First-principles data

Ca2MnGa3 (Cmcm); r2SCAN; average Bader charge of Ca 1.29 e; average Bader charge of Mn 0.08 e; average Bader charge of Ga -0.89 e
Sc6MgIn5 (Immm); r2SCAN; average Bader charge of Sc 1.29 e; average Bader charge of Mg 1.10 e; average Bader charge of In -1.77 e
Ni2Mn3Cr(PO4)6 (P1); r2SCAN+U; average Bader charge of Ni 1.46 e; average Bader charge of Mn 2.09 e; average Bader charge of Cr 2.02 e; average Bader charge of P 3.90 e; average Bader charge of O -1.44 e
NiRhCu2 (C2/m); r2SCAN; average Bader charge of Ni 0.05 e; average Bader charge of Rh -0.30 e; average Bader charge of Cu 0.12 e
Ti5NbZn2 (I4/mmm); r2SCAN; average Bader charge of Ti 0.75 e; average Bader charge of Nb -1.37 e; average Bader charge of Zn -1.18 e
CaNbAl11 (C2/m); r2SCAN; average Bader charge of Ca 1.35 e; average Bader charge of Nb -0.83 e; average Bader charge of Al -0.05 e
C4H10N4O2 (P-1); r2SCAN+rVV10; average Bader charge of C 1.19 e; average Bader charge of H 0.31 e; average Bader charge of O -1.30 e; average Bader charge of N -1.31 e
LiYCdBr6 (P-31c); r2SCAN+rVV10; average Bader charge of Li 0.92 e; average Bader charge of Y 2.10 e; average Bader charge of Cd 1.09 e; average Bader charge of Br -0.69 e
KTlAl2Cl8 (R-3); r2SCAN+rVV10; average Bader charge of K 0.89 e; average Bader charge of Tl 0.82 e; average Bader charge of Al 2.46 e; average Bader charge of Cl -0.83 e
Sr6Ca2Mn3Fe5O24 (P2); r2SCAN+U; average Bader charge of Sr 1.62 e; average Bader charge of Ca 1.64 e; average Bader charge of Mn 2.00 e; average Bader charge of Fe 1.97 e; average Bader charge of O -1.20 e
Sc6FeTe2 (P-62m); r2SCAN; average Bader charge of Sc 1.18 e; average Bader charge of Fe -3.38 e; average Bader charge of Te -1.86 e
Sr2V3O9 (P21/c); r2SCAN+U; average Bader charge of Sr 1.69 e; average Bader charge of V 2.25 e; average Bader charge of O -1.12 e